Simulation summary

We ran DD-PBE0 on HSE06 geometries on Cl on a lattice site in diamond (C) (charge -2, spin 1/2, about Cs symmetry, nucleus: Cl with 3 C at 1.73 to 2.06 Å, part of the defect, 2.06 Å from the atom with the most spin) and found that its CQ(³⁵Cl) is -65.5 MHz and its net spin within the atom's Voronoi cell is 0.195 electrons.